Calculated properties

According to hybrid DFT (HSE06), cubic Ti4Au4Al3Tl (space group P-43m) has a Debye temperature from elastic wave velocities of 309.3 K.
At the DFT-PBEsol level, Cs2IBr3 (space group Cm) shows a Debye temperature from elastic wave velocities of 82.38 K.
At the hybrid DFT (HSE06) level, rhombohedral Na2LiRh3S6 (space group R-3) shows a Debye temperature from elastic wave velocities of 385.3 K.
At the PET-OMat-S (machine-learned potential) level, monoclinic FeCoB2 (space group P21/c) shows a Debye temperature from elastic wave velocities of 752.0 K.
According to PET-OMat-S (machine-learned potential), orthorhombic RuCo4Si5 (space group Cmmm) has a Debye temperature from elastic wave velocities of 400.9 K.
At the DFT (r2SCAN) level, monoclinic Cu2Al2S3Te (space group C2) shows a Debye temperature from elastic wave velocities of 351.8 K.
According to DFT-PBEsol, cubic NbFeIrAl (space group F-43m) has a Debye temperature from elastic wave velocities of 342.9 K.
According to SevenNet-0 (machine-learned potential), In2BiSe3S (space group C2/m) has a Debye temperature from elastic wave velocities of 131.6 K.
According to DFT-PBEsol, monoclinic Rb2CaZn2Se4 (space group C2/m) has a Debye temperature from elastic wave velocities of 214.4 K.
At the hybrid DFT (HSE06) level, rhombohedral Sr4Pt2Pd (space group R-3m) shows a Debye temperature from elastic wave velocities of 182.6 K.
At the DFT (r2SCAN) level, rhombohedral Lu6IrO12 (space group R-3) shows a Debye temperature from elastic wave velocities of 391.0 K.
At the MACE-MPA-0 (machine-learned potential) level, tetragonal CuCdHgAlSe4 (space group I-4) shows a Debye temperature from elastic wave velocities of 196.9 K.
At the DFT (r2SCAN) level, monoclinic ZrSe2 (space group C2/m) shows a Debye temperature from elastic wave velocities of 272.6 K.
At the DFT-PBEsol level, orthorhombic SrCo2Ga5 (space group Immm) shows a Debye temperature from elastic wave velocities of 320.6 K.
At the DFT-PBEsol level, rhombohedral Al2AsSb (space group R-3m) shows a Debye temperature from elastic wave velocities of 303.4 K.
According to DFT-PBEsol, orthorhombic K2PdF3Br (space group Amm2) has a Debye temperature from elastic wave velocities of 199.8 K.
At the DFT-PBEsol level, Hf2ZrSnO8 (space group P-42m) shows a Debye temperature from elastic wave velocities of 389.8 K.
At the DFT-PBEsol level, orthorhombic YInN2 (space group Pmmm) shows a Debye temperature from elastic wave velocities of 516.9 K.
At the DFT-PBEsol level, Pt4Pd3 (space group Immm) shows a Debye temperature from elastic wave velocities of 261.9 K.
At the DFT-PBEsol level, Cd4ZnS4Te (space group Imm2) shows a Debye temperature from elastic wave velocities of 214.0 K.
At the DFT-PBEsol level, orthorhombic YCuHf2N4 (space group Cmcm) shows a Debye temperature from elastic wave velocities of 531.2 K.
At the PET-OMat-S (machine-learned potential) level, triclinic Hf6RuS (space group P-1) shows a Debye temperature from elastic wave velocities of 244.6 K.
At the DFT-PBEsol level, tetragonal MoRh2Cu (space group I4/mmm) shows a Debye temperature from elastic wave velocities of 437.1 K.
At the SevenNet-0 (machine-learned potential) level, HfZrTiNi4P4 (space group Pm) shows a Debye temperature from elastic wave velocities of 397.0 K.
At the DFT (r2SCAN) level, orthorhombic CrGe2 (space group Pnma) shows a Debye temperature from elastic wave velocities of 531.1 K.
According to PET-OMat-S (machine-learned potential), Au2CuAgS8 (space group P2) has a Debye temperature from elastic wave velocities of 223.9 K.
At the SevenNet-0+D3(BJ) (machine-learned potential) level, monoclinic In6PSb5 (space group C2) shows a Debye temperature from elastic wave velocities of 148.6 K.
According to DFT-PBEsol, monoclinic Pt2NiCuAl6 (space group Cm) has a Debye temperature from elastic wave velocities of 444.5 K.
According to PET-OMat-S+D3(BJ) (machine-learned potential), monoclinic YAl2InN4 (space group P2/m) has a Debye temperature from elastic wave velocities of 682.1 K.
At the DFT-PBEsol level, SrMg3SnN4 (space group Cm) shows a Debye temperature from elastic wave velocities of 459.9 K.
At the DFT-PBEsol level, Mg4SiGe (space group P4/mmm) shows a Debye temperature from elastic wave velocities of 487.5 K.
According to DFT (r2SCAN), triclinic C16N8H48Br3Cl (space group P1) has a Debye temperature from elastic wave velocities of 304.6 K.